Calculated properties

## interstitial O near the a-SiO2/a-InGaZnO4 interface, 2.9 Å into the amorphous InGaZnO4 from interface 2, bonded to 2 O + 1 Zn at charge +2, bonded to 1 In + 1 Si + 2 Zn at charge -2, Fermi level at the VBM of amorphous InGaZnO4, against O2 molecules
HISS results
remark: one site in one model; includes a wider rearrangement of the stack; not converged with the cell's size; an unsure charge correction; its depth differs with its charge; not checked against measurements
ΔE_f, charge state -2: 5.61 eV

## I adatom on Si-terminated NbSi2(10-12)
rev-vdW-DF2 results
remark: this method missed its lab check
adsorbate binding energy (negative = attractive): -2.82 eV
formation energy ΔE_f with respect to gaseous HI and H2: -1.69 eV

## bare ruthenium(0001), butanal adsorbed, 1.01 nm² periodic slab model
r2SCAN+rVV10 results
change in the cell's dipole moment on adsorption (positive if its positive end points outward): 0.43 e Å
ΔΦ: -0.79 eV
ZPE correction to the adsorption energy: -0.05 eV
ΔS_ads^harm at 250 °C, 1 bar: -193 J/(mol K)

## a-InGaZnO4 cooled at a rate of 3 × 10¹² K/s, Ga atom (bonded to 4 O; to 5 O without the defect; 2.05 Å from the defect) at an O vacancy holding one H (charge -1; as H on metal; the missing O was bonded to 2 Ga and 1 Zn; nearest metals Zn at 1.4 Å, Ga at 1.4 Å, Ga at 2.0 Å, Zn at 3.4 Å and Zn at 3.7 Å)
DFT (r2SCAN) results
remark: not checked against measurements; a learned potential made the glass; it may ionize in a larger cell; metals trap two of the electrons, and in HSE06 such forms are almost never as stable as charge +1; without the cell's charged background, about 0.2 eV higher per unit of positive charge; with the core hole its sign may differ
initial-state Ga 1s binding energy relative to the average for gallium in the defect-free film: 0.45 eV
ΔE_B(Ga 1s, initial state) with respect to the same site in the defect-free cell: 0.51 eV

## H-covered In0.25Ga0.75N(0001), reaction Mg(C5H5)2(g) + H* → MgC5H5* + C5H6(g) (exchange with a surface group; the molecule's C atom bonds to the surface group's H atom, and the rest of the molecule stays on the surface) at a surface Ga atom, H on three top atoms in four, 1.11 nm² cell
RPBE//r2SCAN+rVV10 results
remark: not checked against measurements; one random arrangement of the alloy
adsorption energy before reaction, E(adsorbed) − E(separated): 0.27 eV
overall reaction energy, from separated reactants to separated products: 0.89 eV
reaction energy from separated reactants to adsorbed products, before desorption: 1.23 eV
desorption energy of the volatile product: -0.34 eV

## polar orthorhombic ZrO2 (space group 29) with a cation-site Ge fraction of 6.25%, Zr30Ge2O64 SQS (one configuration), (111) film strained biaxially by -1%, collective polarization reversal, anions crossing the cation planes, Pbcm-mediated
DFT (PBEsol) results
remark: not checked against measurements
energy barrier for polarization reversal: 133.8 meV per formula unit
relative energy of the reversed state (initial state = 0, dopants not redistributed): -5.6 meV per formula unit
half the switched polarization along c: 75.1 μC/cm2

## low-temperature triclinic IrTe2, structure optimized with r2SCAN, axes chosen so that c > b > a
LAK + Boltzmann transport with a constant mean free path results
remark: the same calculation in r2SCAN missed its lab check; without dispersion, so weakly bound layers or chains may lie too far apart; the mean Hall coefficient's sign depends on the scattering that is assumed; so anisotropic that a polycrystal's value can lie far from the mean
Hall carrier density at 295 K from the absolute value of the average Hall coefficient: 1.96 ×10²² cm⁻³
Hall mobility μ_H at 295 K per nanometer of mean free path: 1.09 cm² V⁻¹ s⁻¹

## ScSi (Cmcm, orthorhombic), Si-site vacancy (V_{Si})
PBEsol + defect scattering theory results
remark: not checked against measurements; it's magnetic in only some functionals
average residual resistivity per at.% over crystal directions, dilute limit: 47.9 μΩ cm per at.%

## dissociation of adsorbed COOH into adsorbed CO2 and an adsorbed H atom on Ni-terminated δ-Ni2Si(100) (axes b < a < c)
RPBE//rev-vdW-DF2 results
remark: not checked against measurements
reaction energy with each species adsorbed separately: 0.07 eV

## H_i near the m-ZrO2(001)/a-SiO2 interface, 4.7 Å into the monoclinic ZrO2 from interface 1, bonded to 1 O at charge +1, bonded to 3 Zr at charge -1, Fermi level at the VBM of monoclinic ZrO2, against H2 molecules
HISS results
remark: one site in one model; not checked against measurements
ΔE_f, charge state +1: -3.33 eV
ΔE_f, charge state -1: 5.95 eV

## surface reaction MoI2_ads → MoI_ads + I_ads on Mo(110) with 10.7 × 10¹⁴ cm⁻² of preadsorbed N, periodic surface cell of 1.12 square nanometres
harmonic transition-state theory on RPBE//rev-vdW-DF2 results
remark: the layer rearranges into a lower form than its reference; the surface itself rearranges; the layer has a lower arrangement that the search missed; the barrier may be too high, as the path starts above the reactants' lowest state; the layer rearranges into a higher form than its reference, and a lower one may exist
log10 of the reverse rate coefficient in s⁻¹ per surface site at 300 °C, for unit coverages of the reacting species: -7.3

## interstitial metal atom, Ru, in organosilicate low-k dielectric (SiCOH) with [CH3]/[Si] = 2/3, charge state -1, ground-state site in each structural model, averaged over models
DFT (r2SCAN) results
remark: the glass is a bond-switching model
atoms-in-molecules (AIM) charge on Ru: -0.03 e
total spin magnetic moment: 1 μB

## CaPtGe (Pnma), r2SCAN structure, axes b < a < c
LAK results
G/A (ballistic) across (001): 0.393 ×10¹⁵ S/m²
G/A (ballistic) across (100): 0.321 ×10¹⁵ S/m²
G/A (ballistic) across (010): 0.492 ×10¹⁵ S/m²
G/A (ballistic) across (110): 0.457 ×10¹⁵ S/m²
G/A (ballistic) across (101): 0.399 ×10¹⁵ S/m²
G/A (ballistic) across (011): 0.483 ×10¹⁵ S/m²

## clean C54-TiSi2(001), reaction C4H7O* → C3H7* + CO* at a full inhibitor layer of butanal (bound by butanal → C4H7O* + H*; 3.8 per nm²), 1.57 nm² periodic slab model
transition-state theory on rev-vdW-DF2//r2SCAN+rVV10 results
remark: r2SCAN+rVV10 missed its lab check on layers' densities and losses; the products may lie far above their lowest places; the slab has a lower form
base-10 logarithm of the reverse rate coefficient in s⁻¹ at 250 °C: 12.1

## the gas-phase dissociative ionization e⁻ + SiCl3(NCO) → SiCl3 + NCO⁺ + 2 e⁻
B2GP-PLYP-D3(BJ)//ωB97X-D3(BJ) results
remark: not checked against measurements
thermodynamic threshold energy at 0 K: 16.87 eV

## adsorbate cyclo[CH2CH2CHCHCH] on a CoSi2(110) slab with Co and Si both in the terminating layer
r2SCAN+rVV10//rev-vdW-DF2 results
remark: the same calculation in rev-vdW-DF2 missed its lab check
formation energy ΔE_f with respect to gaseous CH4 and H2: 4.70 eV

## NiAl(110) slab with one In atom substituted at the Ni site 0.2 Å below its Al/Ni-terminated surface, In moves off-site on relaxation
rev-vdW-DF2 results
height h of In above the top atoms of the bare surface: 1.04 Å
In displacement from the ideal lattice site: 1.24 Å
distance from the indium atom to its nearest aluminum neighbor: 2.80 Å
distance from the indium atom to its nearest nickel neighbor: 3.07 Å
QTAIM charge of In: -0.27 e
largest shift in a host atom's position: 0.13 Å

## Ta2Si (I4/mcm, tetragonal)
RPBE results
remark: not checked against measurements
E_f(Schottky) per formula unit, defects at infinite separation: 7.38 eV
energy to form two complementary antisites, unbound and far apart: 5.73 eV
tantalum vacancy-interstitial pair formation energy, defects far apart: 10.24 eV
silicon vacancy-interstitial pair formation energy, defects far apart: 7.39 eV

## atomic chlorine adsorbed on the clean (100) facet of Cu, θ = 0.99 nm⁻²
vdW-DF2 results
d_min(Cl_ads-Cu_surf): 2.62 Å

## Gd-doped α-PbO2-type TiO2 (2 Gd_Ti + 1 V_O per 8 f.u.), stress-free P1 structure, lowest-energy arrangement identified
HSE06 on r2SCAN+rVV10 geometries results
remark: not checked against measurements; the α-PbO2-type cell is probably only metastable; the α-PbO2-type cell is partly reconstructed; the α-PbO2-type cell's phonons weren't tested; 4f levels left out
calculated energy gap: 4.60 eV

## a free-standing (110) film of 8 cation layers cut from polar orthorhombic (Pca21) Hf0.5Zr0.5O2, polar axis c, Hf and Zr in alternate planes, with 5 H2O taken up on each face per 37 Å² cell
one-shot HSE06 on r2SCAN+rVV10 orbitals and geometries results
remark: not checked against measurements
E − E_ref (ref.: bulk monoclinic P21/c with isolated H2O at 0 K): -132.2 meV per cation
energy of the parent bulk crystal relative to the bulk monoclinic (P21/c) phase: 66.7 meV per cation

## encounter complex in the gas-phase addition reaction of MoO2F2 with N2H4 yielding MoO(NH2NH)(OH)F2, calculated as a singlet
r2SCAN-D4//ωB97X-D3(BJ) results
remark: not checked against measurements
H − H(separated reactants) at 298 K: -103.0 kJ/mol

## an isolated pair of neutral Cr and Sn atoms, lowest electronic state found, relative to the separate atoms
scalar-relativistic LDA results
remark: not checked against measurements
interaction energy at a separation of 0.3 Å: 7730.3 eV
interaction energy at a separation of 0.35 Å: 5204.9 eV
interaction energy at a separation of 0.4 Å: 3637.8 eV
interaction energy at a separation of 0.45 Å: 2630.8 eV
interaction energy at a separation of 0.5 Å: 1942.7 eV
interaction energy at a separation of 0.6 Å: 1051.2 eV

## vapor-phase elimination of atomic H from TiHF2 to give TiF2
PBE0-D3(BJ)//ωB97X-D3(BJ) results
remark: not checked against measurements
dissociation energy at 0 K: 2.65 eV

## bare W(100) slab, one impact of a neutral 8 eV He atom, incident along the normal, on a line that passes 1.86 Å from W at the top and 1.99 Å from W at the top, slab at 0 K
r2SCAN molecular dynamics results
remark: not checked against measurements; one trajectory, not a mean
kinetic energy retained by the reflected helium: 6.81 eV
final-to-initial energy ratio of scattered He: 85.2 %
polar exit angle θ_f of scattered He, measured from the normal: 10 deg
deflection angle of the reflected He from its incoming direction: 170 deg

## YPd5Al2 (I4/mmm, tetragonal), r2SCAN-relaxed structure
PBEsol + Boltzmann transport with a constant mean free path results
remark: the same calculation in r2SCAN missed its lab check; the mean Hall coefficient's sign depends on the scattering that is assumed; so anisotropic that a polycrystal's value can lie far from the mean
ordinary low-field Hall coefficient R_H for B ∥ a at 295 K (negative for electrons): 0.104 ×10⁻¹⁰ m³/C
ordinary part of the weak-field Hall coefficient at 295 K for H//c (R_H < 0 if electron-like): 2.16 ×10⁻¹⁰ m³/C
ordinary Hall coefficient R_0 in the weak-field limit at 295 K, averaged over directions (negative for electron-like carriers): 0.791 ×10⁻¹⁰ m³/C

## clean Si(001)-(2×1) surface, gain peak (mostly the umbrella of CH3 bonded to Si) in the infrared difference spectrum (after less before, reacting groups only, field normal to the surface, 20 cm-1 line width) of the step SiH3CH3(g) → SiH2CH3* + H* (at neighbouring atoms of two dimers in one row (bare Si and bare Ge)), slab model with a cell area of 2.4 nm²
r2SCAN+rVV10 results
remark: the product may have lower forms
wave number (harmonic): 1258 cm-1

## Hf0.5Zr0.5O2:Ba (6.25 cat%) in the monoclinic P21/c phase with compensating V_O on 3.12% of sites, epitaxial constraint: polar phase (001), biaxial strain +2%, orientation of lowest energy for this phase, 1 SQS, Hf15Zr15Ba2O62
r2SCAN+rVV10 results
effective coordination of Ba atoms: 5.7
average length of bonds to Ba: 2.546 Å
effective coordination of Hf atoms: 6.5
average length of bonds to Hf: 2.117 Å
effective coordination of Zr atoms: 6.4
average length of bonds to Zr: 2.131 Å

## hydroxylated MgO(111), with 13.1 bridging OH per nm², S atom (in CH3O3S; bonded to 3 O and C) of the adsorbed product of the step OH* + MeSO3H → O3SMe* + H2O, coverage 1.09 per nm²
r2SCAN on r2SCAN+rVV10 geometries results
remark: the product may have lower forms
Bader charge on S in the ground state: 3.24 e
S Bader charge (core-hole state, incl. hole charge): 2.38 e
ΔN_Bader of the adsorbate (core-hole state minus ground state, overestimates charge transfer): 0.12

## substitutional H on an O site in amorphous indium gallium oxide (In/Ga = 1/1), H attached to Ga (1.62 Å) and a second Ga (1.89 Å), 2.50 Å from the closest O, charge state q = -1
DFT (r2SCAN) results
remark: a learned potential made the glass; this method's wavenumbers just missed their lab check
highest harmonic vibrational frequency of H: 1677 cm-1
net atomic charge of H from Bader analysis: -0.48 e

## gas-phase reaction HfEt4 + H2O → HfEt3(OH) + C2H6
transition-state theory on PBE0-D3(BJ) results
remark: not checked against measurements; the reactants first form a complex; the barrier from the reactants' complex may be much higher
lg(k′/s⁻¹) at 200 °C and 100 Pa coreactant partial pressure, pseudo-first-order: 3.3
lg(k′/s⁻¹) at 300 °C and 100 Pa coreactant partial pressure, pseudo-first-order: 3.0
lg(k′/s⁻¹) at 400 °C and 100 Pa coreactant partial pressure, pseudo-first-order: 2.8

## amorphous In-Ga oxide (In:Ga = 1:2), Ga atom (bonded to 4 O; 3.84 Å from the defect) at an O vacancy (charge +2; the missing O was bonded to 1 In and 2 Ga; nearest metals Ga at 2.1 Å, In at 2.1 Å, Ga at 2.2 Å, Ga at 2.6 Å and Ga at 3.4 Å)
LAK on r2SCAN geometries results
remark: such values missed their lab check; a learned potential made the glass; includes a lasting rearrangement of the glass
NQCC C_Q for Ga-71: 21.5 MHz